Simulation summary

Task: estimate the r2SCAN+rVV10 result for AcCuSb2 [I4/mmm].
Answer: density 8.36 g/cm³, energy above competing phases -6 meV/atom, cohesive energy 4.19 eV/atom and states at Fermi level 0.33 per eV per atom

Q: What does r2SCAN+rVV10 give for Ca3Au5P4 [R-3m]?
A: The density is 8.13 g/cm³, the energy above competing phases is 22 meV/atom, the cohesive energy is 4.07 eV/atom and the states at Fermi level is 0.14 per eV per atom.

Task: estimate the r²SCAN result for AuHgGaP2 [I2_12_12_1].
Answer: density 8.80 g/cm³, cohesive energy 2.74 eV/atom and states at Fermi level 0.083 per eV per atom

Q: What does r²SCAN give for Na3CuOTe [I4mm]?
A: The density is 3.21 g/cm³, the energy above competing phases is 118 meV/atom and the cohesive energy is 3.04 eV/atom.

Task: estimate the optB86b-vdW result for PbGe2Br3Cl3 [P3].
Answer: density 4.55 g/cm³

Task: estimate the r2SCAN+rVV10 result for LiGaTeCl2 [Pmn2_1].
Answer: density 3.47 g/cm³, energy above competing phases 51 meV/atom and cohesive energy 3.28 eV/atom

Q: What does r²SCAN give for Ba5Ac2Nb16O40 [Pm]?
A: The density is 6.25 g/cm³, the energy above competing phases is 40 meV/atom, the cohesive energy is 6.73 eV/atom and the states at Fermi level is 0.16 per eV per atom.

Q: What does r2SCAN+U give for LiNbO3-type FeScO3?
A: The density is 4.54 g/cm³ and the energy above competing phases is 31 meV/atom.

Task: estimate the r²SCAN result for Zn4Ge3Mo3O16 [Pmc2_1].
Answer: density 6.13 g/cm³, energy above competing phases 18 meV/atom and cohesive energy 4.94 eV/atom

Q: What does r2SCAN+rVV10 give for Cs2Br5F [P4mm]?
A: The density is 3.64 g/cm³ and the cohesive energy is 2.47 eV/atom.

Task: estimate the r²SCAN result for NaPtB [P63/mmc].
Answer: density 7.52 g/cm³, cohesive energy 4.58 eV/atom and states at Fermi level 0.286 per eV per atom

Task: estimate the r2SCAN+D4 result for Li2BiO2(OH) [Pm].
Answer: density 5.55 g/cm³ and energy above competing phases 16 meV/atom

Task: estimate the r²SCAN result for LiBiO2 [Ibam].
Answer: density 7.01 g/cm³, energy above competing phases 12 meV/atom and cohesive energy 3.98 eV/atom

Q: What does r²SCAN give for AgAuGa2Te4 [I-4]?
A: The density is 6.53 g/cm³, the energy above competing phases is 18 meV/atom and the cohesive energy is 2.93 eV/atom.

Q: What does r²SCAN give for AuCu3-type ScGa3?
A: The density is 6.24 g/cm³, the energy above competing phases is -45 meV/atom and the states at Fermi level is 0.46 per eV per atom.

Q: What does r²SCAN give for Mg3Nb6O11 [P-3m1]?
A: The density is 5.66 g/cm³, the energy above competing phases is -18 meV/atom and the cohesive energy is 6.43 eV/atom.